According to PBEsol, the (100) surface of HfBa2S2Se2 (No. 139) (d_slab = 12.3 Å) has an ionization potential of 4.4 eV.
According to HSE06, the (100) surface of In2Ga2AlSb5 (I-4m2) (6.7 Å film) has an ionization potential of 4.9 eV.